Computed values

PdCu6Al7 in P2/m by HSE06 → calculated Eg 0.00 eV
ordered In0.5Al0.5As in P3m1 by HSE06 → effective mass of electrons 0.09 m₀
La2Ag2Cu in C2/m by PET-MAD-S 1.6 (machine-learned potential) → volume per atom 24.7 Å3/atom
orthorhombic perovskite BaTiO3, +4.5% shear deformation between [010] and [100] by r2SCAN → strain energy 10.20 meV per atom, tangential stress 5.577 GPa
RuIrCu3Al5 in Cm by HSE06 → calculated Eg 0.00 eV
Pb2Zr3O8 in C2/m, (010)-plane biaxial strain: +0.5% by MN12-SX → calculated direct band gap 4.756 eV
ordered YAl1.5In0.5N3 in P1 by PET-OMAD-S (machine-learned potential) → heat of formation -1.18 eV/atom
ordered RhAsTe0.75Se0.25 in R3 by HSE06 → effective mass of electrons 0.35 m₀